Within r2SCAN, MgRhAl₄ (Pmma, #51) is found to have a Drude plasma frequency of 4.43 eV, a √⟨v_F²⟩ of 7.29 ×10⁵ m/s, a bulk resistivity × electron mean free path of 20.3 ×10⁻¹⁶ Ω m², a lowest free-carrier plasma energy of 3.48 eV, a largest principal plasma frequency of 5.72 eV and a best-axis ρλ of 13.1 ×10⁻¹⁶ Ω m².
Ba2FeAs2O6 (C2/m) was studied in r2SCAN+U, where its 11 component of the elastic stiffness tensor in Voigt notation equals 141 GPa, its 12 component of the elastic stiffness tensor in Voigt notation equals 42.5 GPa, its 13 component of the elastic stiffness tensor in Voigt notation equals 8.6 GPa, its 22 component of the elastic stiffness tensor in Voigt notation equals 104 GPa, its 23 component of the elastic stiffness tensor in Voigt notation equals 7.3 GPa and its 33 component of the elastic stiffness tensor in Voigt notation equals 50.2 GPa.
Within r2SCAN, MoZn₇ (Fm3̄m, #225) is found to have a lightness in the CIE L*a*b* color space of 76, an a* (CIELAB colour) of -1, a b* (CIELAB color) of -8 and a CIELAB chroma C* of 8.
Within r2SCAN, TiAgIn₂ (P4/mmm, #123) is found to have an enthalpy of formation of -0.16 eV atom⁻¹.
Within r2SCAN+rVV10, NiP₂S₆ (C2, #5) is found to have an enthalpy of formation of -0.22 eV atom⁻¹.
Np2Ti2O5S2 (I4/mmm) was studied in r2SCAN, where its net magnetic moment μ equals 0.73 μB/atom.
Within r2SCAN, Cu5Zn5Ga2 (R-3m) is found to have a hyperbolic bandwidth of 0.00 eV and an interband ε_2 averaged over 800–2500 nm of 24.
ZrPdGa (P6₃/mmc, #194) was studied in r2SCAN, where its unscreened intraband plasma energy equals 3.86 eV, its minimum unscreened ħω_p over polarizations equals 3.39 eV, its energy of the lowest-lying plasmon equals 14.79 eV, its solar-weighted absorptance of an optically thick sample equals 43 %, its visible light transmittance of a 10 nm film equals 25 % and its hyperbolic bandwidth equals 0.00 eV.
Y₂MgAu₃Zn₄ (P4̄m2, #115) was studied in r2SCAN, where its mean Bader basin volume V_Bader of Y equals 16.4 Å³, its mean Bader basin volume V_Bader of Mg equals 6.2 Å³, its mean Bader basin volume V_Bader of Au equals 27.7 Å³ and its mean Bader basin volume V_Bader of Zn equals 17.6 Å³.
ErZnAsO (P4/nmm, #129) was studied in r2SCAN, where its number of electrons in occupied 5d states per Er atom equals 1.4, its band center ε_5d − E_VBM of occupied Er states equals -4.78 eV, its number of electrons in occupied 3d states per Zn atom equals 10, its band center ε_3d − E_VBM of occupied Zn states equals -7.61 eV, its number of electrons in occupied 4s states per As atom equals 1.7 and its band center ε_4s − E_VBM of occupied As states equals -10.93 eV.
Zr₃NiC (Cmcm, #63) was studied in r2SCAN, where its atomic volume equals 16.8 Å³/atom.
Within r2SCAN, Ca₃Mg₄Ag₄ (Immm, #71) is found to have a number of electrons in occupied 4d states per Ag atom of 9.9 and an occupied Ag 4d band centre relative to E_F of -5.27 eV.